First-principles data

* B2 NiMn (Pm-3m): r2SCAN meta-GGA bulk modulus B0 149 GPa